Calculated properties

- zinc-blende GaAs in F-43m, (110) surface, 16.1 Å film: HSE06@PBE ionization energy 5.2 eV [experiment: ionisation energy 5.5 eV (zinc blende, single crystal, (110) face, cleaved in UHV)]
- rhombohedral BN, sheet, 2 layers: r²SCAN+rVV10 (remark: doubtful) ionization energy 6.0 eV
- CsGaS2-mC16, (100)-oriented surface, 10.7 Å film: PBE ionization energy 5.0 eV
- AlTaO4 in I41md, #109, (110)-oriented surface, 9.2 Å film: HSE06@PBE ionization energy 9.2 eV